First-principles data

Al₆Re [Cmcm, no. 63], C interstitial defect complexed with a missing Al atom (Cᵢ–V_Al), vacancy on the 8g Al site
functional: RPBE
remark: not checked against measurements
ΔE_f relative to the most stable C site (Al-rich limit set by E_f = 0 for a native defect): 2.59 eV
ΔE_f relative to the most stable C site (Re-rich limit set by E_f = 0 for a native defect): 1.24 eV
ΔE_f relative to the most stable C site (midpoint chemical potentials): 1.45 eV